Calculated properties

Calculations on magnesium hexafluorogermanate [P-31c] with DFT (r2SCAN) yield an E_f of -3.14 eV atom⁻¹.
With DFT (r2SCAN), we obtain for cabriite (SnCuPd2) an E_f of -0.32 eV atom⁻¹.
With DFT (r2SCAN), we obtain for TaTiVMo5 [I4mm] an E_f of -0.11 eV atom⁻¹.
Calculations on Zn2RhY3 [P4/mmm] with DFT-PBEsol yield an E_f of -0.51 eV atom⁻¹.
With r2SCAN+rVV10, we obtain for TaSi [Cmmm] (remark: doubtful: it includes the strain energy of another functional's geometry) an E_f of -0.23 eV atom⁻¹.
With DFT-PBEsol, we obtain for Mg3Cd3SSe5 [P3m1] an E_f of -0.91 eV atom⁻¹.
With DFT (r2SCAN), we obtain for Mo5Zr3 [Im-3m] an E_f of 0.08 eV atom⁻¹.
With hybrid DFT (HSE06), we obtain for GaAuS2 [I-42d] an E_f of -0.44 eV atom⁻¹.
Calculations on BiAuCs2 [Cmcm] with SevenNet-0 (machine-learned potential) yield an E_f of -0.46 eV atom⁻¹.
With hybrid DFT (HSE06), we obtain for SrLaVO4 [Cmmm] (remark: doubtful: it includes the strain energy of another functional's geometry) an E_f of -3.12 eV atom⁻¹.
Calculations on ZrHf2Se3Te3 [P3m1] with vdW-DF3-opt1 yield an E_f of -1.10 eV atom⁻¹.
With DFT (r2SCAN), we obtain for ScNb2Mg2 [I4/mmm] an E_f of 0.16 eV atom⁻¹.
With LAK, we obtain for Pb2Te5 [C2/m] (remark: doubtful: it includes the strain energy of another functional's geometry) an E_f of -0.15 eV atom⁻¹.
With r2SCAN-L, we obtain for In2Au3 [Fddd] an E_f of -0.14 eV atom⁻¹.
With hybrid DFT (HSE06), we obtain for InCdAsS [R3m] an E_f of -0.54 eV atom⁻¹.
Calculations on In3Ga3PSb5 [Pmm2] with DFT-PBEsol yield an E_f of 0.02 eV atom⁻¹.